{"compound": "hexagonal Mn3Ge", "space_group": "P63/mmc", "system": "-2.25% uniaxial strain along [0001]", "method": "r²SCAN", "lowest optical phonon at the zone centre (negative if imaginary) [cm⁻¹]": 109.8}
{"compound": "ZnO (zinc(II) oxide)", "method": "PBEsol", "lowest optical phonon at the zone centre (negative if imaginary) [cm⁻¹]": 87.48}
{"compound": "Au-Li compound Au4Li", "space_group": "I4/mmm", "method": "PBEsol", "lowest optical phonon at the zone centre (negative if imaginary) [cm⁻¹]": 38.94, "resistivity from phonons at 300 K (in the basal plane) [μΩ cm]": 2.787, "resistivity from phonons at 300 K (along c) [μΩ cm]": 8.162, "electron-phonon coupling constant λ": 0.218, "electrons' mean free path at 300 K [nm]": 28.65}
{"compound": "cesium lithium sulfide CsLiS", "space_group": "P4/nmm", "method": "PET-OMAD-S (machine-learned potential)", "lowest optical phonon at the zone centre (negative if imaginary) [cm⁻¹]": 62.65, "mean lattice thermal conductivity at 300 K [W/(m K)]": 1.915, "lattice thermal conductivity across the c axis at 300 K [W/(m K)]": 2.346, "lattice thermal conductivity along the c axis at 300 K [W/(m K)]": 1.052, "mean lattice thermal conductivity at 300 K with a single isotope of each element [W/(m K)]": 1.925}
{"compound": "HfSiSe4", "space_group": "I4_1/amd", "method": "r²SCAN", "lowest optical phonon at the zone centre (negative if imaginary) [cm⁻¹]": -37.86, "mean electronic relative permittivity": 9.614, "long-wavelength refractive index (mean over directions)": 3.101}
{"compound": "Li2TlPO4", "space_group": "I-42m", "system": "uniaxially strained by -1.5% along [100]", "method": "LDA+SOC", "lowest optical phonon at the zone centre (negative if imaginary) [cm⁻¹]": 59.59}
{"compound": "Ir-Pt-Ni compound Ir2PtNi", "space_group": "I-4m2", "system": "(001) biaxial strain, ε∥ = +1.5%, ε⊥ = 0", "method": "PBEsol", "lowest optical phonon at the zone centre (negative if imaginary) [cm⁻¹]": 134.6}
{"compound": "lanthanum bismuth oxide LaBiO4", "space_group": "I4_1/a", "method": "r²SCAN+D3(BJ)", "lowest optical phonon at the zone centre (negative if imaginary) [cm⁻¹]": 58.37, "mean electronic relative permittivity": 5.033, "long-wavelength refractive index (mean over directions)": 2.243}